formula	space group	method	result
KAg3Se2	C2/m	r²SCAN	effective electron mass at 3° to the c direction 0.14 m₀; conduction-band effective mass along b 0.18 m₀; electron effective mass m* along a direction tilted 3° from the reciprocal axis a* 0.21 m₀
Cs3Pd2Br7	I4/mmm	r2SCAN+rVV10	in-plane (ab) electron effective mass 0.85 m₀; electron effective mass along c 40 m₀
C10H10N4O2	P-1	r2SCAN+rVV10	effective mass of electrons (20° from the normal to the a–c plane) 6.0 m₀; me* at 24° from [1−11] 17 m₀; me* at 9° from [10−1] 22 m₀
RbTmP4O12	P21/c	r²SCAN	electron m* at 14° relative to the a–b plane normal 0.51 m₀; conduction-band effective mass along b 0.53 m₀; effective electron mass at 14° to the a direction 0.55 m₀
Ag5(PO4)F2	Amm2	r²SCAN	me*[100] 0.34 m₀; electron effective mass along c 0.50 m₀; conduction-band effective mass along b 0.60 m₀
La2CoPtO6	R-3	r2SCAN+U	in-plane (ab) electron effective mass 2.5 m₀; electron effective mass along c 2.5 m₀
C4H6Ag2Mo4N6O13	P-1	r2SCAN+rVV10	effective electron mass at 2° to the a direction 11 m₀
Li2Pb3US6	C2/m	r²SCAN	conduction-band effective mass along b 6.7 m₀; electron effective mass m* along a direction tilted 8° from the reciprocal axis a* 9.5 m₀; effective electron mass at 8° to the c direction 21 m₀